Calculated properties

- HgKr3 [P6_3/mmc]: HSE theoretical band gap 5.4 eV
- ZrNiAl-type HfRuP: r²SCAN volume 15 Å³ per atom
- BaS2O7 [C2]: r²SCAN magnetic moment 0.0 μB per atom
- SrMg4Ga3 [P4/mmm]: GGA-PBEsol formation energy -0.3 eV per atom
- Mo5Ge3C [P63/mcm]: r²SCAN formation energy -0.1 eV per atom
- Li7Pb5 [P4/mmm]: r²SCAN, from the Fermi surface mean plasma frequency 6.96 eV
- CuScOSe [P4/nmm]: LDA volume 14 Å³ per atom
- Pb2PoTe [P4/mmm]: r²SCAN electronic permittivity 28.97